Calculated properties

We ran HSE06 hybrid DFT on arsenic on the silicon site neighboring a carbon monovacancy ($\mathrm{As_{Si}}$–$\mathrm{V_{C}}$) in 4H-silicon carbide (energetically preferred configuration in each charge state) (remark: not checked against measurements) and found that its P$_{min}$ (q = 0), lowest principal value of the elastic dipole tensor P$_{ij}$ (P > 0 for expansion) is -12.7 eV, its intermediate principal elastic dipole component, charge 0 (sign convention: positive = expansive) is 4.3 eV and its largest principal value of the elastic dipole tensor in charge state 0 (positive for lattice expansion) is 13.3 eV.
When substitutional arsenic neighboring a nitrogen interstitial ($\mathrm{As_{Si}}$–$\mathrm{N_{i}}$) in diamond cubic silicon in No. 227 (energetically preferred configuration in each charge state) is calculated with DD-r2SCAN, the P$_{min}$ (q = 0), lowest principal value of the elastic dipole tensor P$_{ij}$ (P > 0 for expansion) is 2.0 eV, the intermediate principal elastic dipole component, charge 0 (sign convention: positive = expansive) is 2.4 eV and the largest principal value of the elastic dipole tensor in charge state 0 (positive for lattice expansion) is 14.8 eV.